Simulation summary

formula, space group, case, functional, result
eta-carbide Mo3Mn3C, -, -, DFT (r2SCAN), density 8.52 g/cm^3; formation energy with respect to competing phases 11 meV per atom; atomisation energy per atom 4.93 eV/atom; DOS(E_F) 0.52 per eV per atom
BiGa2O5, Pmc21, -, r²SCAN+rVV10, density 7.76 g/cm^3; formation energy with respect to competing phases 64 meV per atom; atomisation energy per atom 4.58 eV/atom; DOS(E_F) 0.04 per eV per atom
GaTiSbO6, "P-31m, trigonal", -, r²SCAN+rVV10, theoretical direct gap E_g^dir 1.95 eV
francium mercury antimonide Fr4HgSb2, "R-3m, rhombohedral", -, r²SCAN+rVV10, G 4 GPa; Young's modulus 12 GPa
Mg2InO4, P1, -, DFT (r2SCAN), largest local moment 0.58 μB; spontaneous magnetization 0.01 T; E(lowest non-FM order) − E(FM) -22 meV per magnetic atom
Co4NiRh intermetallic, "P-6, hexagonal", (11-20) facet, DFT (r2SCAN), surface formation energy 2.29 J/m^2
C14H6N6Se, "P-1, triclinic", -, hybrid DFT (HSE06), theoretical direct gap E_g^dir 1.18 eV
cobalt iridium sulfide CoIr2S5, "C2/c, monoclinic", -, r²SCAN+rVV10, largest local moment 0.81 μB; spontaneous magnetization 0.09 T; modulus of the electron spin polarization P(E_F) 96 %; E(lowest non-FM order) − E(FM) 22 meV per magnetic atom
Be3(BO3)(CO3)(OH), P21, -, hybrid DFT (HSE06), Young's modulus E from the HSE06 hybrid functional 115 GPa; HSE06 shear modulus G 46 GPa; B (HSE06) 71 GPa; E/ρ 53.0 GPa cm³/g
GaAsSe, "Pm, monoclinic", -, DFT (r2SCAN), net magnetic moment μ 0.00 Bohr magnetons per atom
manganese tungsten oxide Mn2WO5, "P2_1/c, monoclinic", -, r²SCAN+U, average volume per atom 13.1 Å³/atom
yttrium cobalt silicide Y4CoSi2, "Pnma, orthorhombic", -, DFT (r2SCAN), theoretical electronic band gap 0.07 eV
Co4Ni7Zn intermetallic, "P4/mmm, tetragonal", -, DFT (r2SCAN), enthalpy of formation -0.04 eV/atom
(BF3)(PF3), P21, -, r²SCAN+rVV10, theoretical direct gap E_g^dir 6.60 eV
ZrAs2Se5, P-1, -, r²SCAN+rVV10, enthalpy of formation -0.65 eV/atom
Cs3RbPb2SnSi, Cc, -, hybrid DFT (HSE06), theoretical electronic band gap 1.18 eV